compound; symmetry; method; result
Ca2 Ga1 Ge2 Rh6 Sn1; P-6m2; PBEsol; V/N 17.5 Å3/atom
Li2O; P-3m1; HSE06; calculated smallest direct gap 3.600 eV